{"formula": "α-cristobalite SiO2(101) with 4.9 single silanols per nm²", "case": "etch step (*O)2SiF2 + NH3(g) → (*O)SiF2(NH2) + *OH (NH3 breaking the Si-O back bond; once the site has reacted with 1 HF), 1.63 nm² cell", "xc": "r2SCAN+rVV10", "remark": "charges from the smooth valence density", "sum of the Bader charges of the atoms from the gas phase at the TS [e]": 0.00, "total Bader charge of the gas-derived atoms in the adsorbed product state [e]": -0.08}
{"formula": "(0001)-oriented β-Si3N4 capped with F and NH at respective areal densities of 6.0 and 6.0 per nm²", "case": "etch step (*N)2(*NH)SiF + HCl(g) → (*N)2SiClF···*NH2 (HCl adding across the Si-N back bond (to *NH)), 1.50 nm² surface cell", "xc": "r2SCAN+rVV10", "remark": "charges from the smooth valence density", "sum of the Bader charges of the atoms from the gas phase at the TS [e]": -0.19, "total Bader charge of the gas-derived atoms in the adsorbed product state [e]": -0.26}